1. β-Si3N4(0001) with surface Si-H and NH densities of 6.0 and 6.0 nm⁻², etch step (*N)2(*NH)SiH + H2O(g) → (*N)2SiH(OH)···*NH2 (H2O adding across the Si-N back bond (to *NH)), 1.50 nm² slab model: r2SCAN+rVV10 length of the new Si-O bond in the product 1.72 Å, length of the new N-H bond in the product 1.02 Å
2. amorphous Ga-Zn-O with Ga:Zn = 1:5, O atom (neighbours Zn at 1.92 Å (which has 4 O), Zn at 1.92 Å (3 O), Zn at 1.99 Å (4 O), Zn at 2.08 Å (4 O)), no defects, quench #5: r2SCAN ΔSCF (remark: not checked against measurements; a learned potential made the glass) core-level O 1s binding-energy shift (relative to its element's mean in the defect-free film) -0.47 eV
3. (CH3)2NNH2 adsorbed on Ru(0001) precovered with 1.3 cod per nm², 1.59 nm² cell, cod: 1,5-cyclooctadiene: RPBE//rev-vdW-DF2 (remark: the same calculation in rev-vdW-DF2 missed its lab check on clean surfaces) adsorption energy (negative if bound) -0.05 eV
4. Si (Fd-3m), Ti interstitial at the perfect screw dislocation, Burgers vector 1/2⟨110⟩, line along ⟨110⟩, core structure: glide set, reconstructed with a double period, one defect per 15.4 Å of line: dielectric-dependent r2SCAN hybrid on r2SCAN geometries (remark: the same calculation in r2SCAN missed its lab check) binding energy to the dislocation (positive if they attract, charge +1) 0.42 eV
5. N2O* → N2* + O* on Cp-precovered Ir(111) (1.9 Cp/nm²), lateral cell area: 1.61 nm²: r2SCAN+rVV10//rev-vdW-DF2 (remark: the same calculation in rev-vdW-DF2 missed its lab check on clean surfaces' barriers; the layer has a lower arrangement that the search missed; counts from the reactant's rearranged layer; the top may be too high, as its layer is in a higher form than the reactant's) reverse activation barrier from the separately adsorbed products 2.37 eV, energy of the transition state relative to the gas-phase reactant -0.89 eV
6. pristine (110) facet of Mo, ordered monolayer of the carboxylic acid C12H22O2 (R-COOH → RCOO* + ½ H2, R = undec-10-enyl): rev-vdW-DF2 (remark: not checked against measurements; a small difference, which magnifies errors; at one density or more, a carboxylate has bent over, and binds through its carbon too) reaction energy per added molecule (on going from 3.58 to 4.09 per nm², negative if favourable) -2.8 eV, reaction energy per added molecule (on going from 4.09 to 4.77 per nm², negative if favourable) -3.1 eV
7. unsupported 6-cation-layer (001) slab cleaved from ferroelectric o-ZrO2 (Pca21), polar axis along c, 3 H2O adsorbed on each surface and 1 H⁺ transferred from the positive to the negative surface per 27 Å² cell: one-shot HSE06 on r2SCAN+rVV10 orbitals and geometries (remark: not checked against measurements; rough, as the bare film leaves this phase) energy change from the bare film (per cell, taking up H2O, negative if favorable) -5.467 eV
8. outward B diffusion step at the CoSi2(110) surface terminated by Co and Si, B coverage 1.2 nm⁻², lowest-energy subsurface site (depth ≤ 2.15 Å) → lowest-energy adsorption site: BEEF-vdW + harmonic transition-state theory on rescaled rev-vdW-DF2 geometries and vibrations (remark: not checked against measurements; a host atom moved far off its site) log10 of the rate constant in s⁻¹ (200 °C) 9.2, log10 of the rate constant in s⁻¹ (300 °C) 9.9, log10 of the rate constant in s⁻¹ (400 °C) 10.3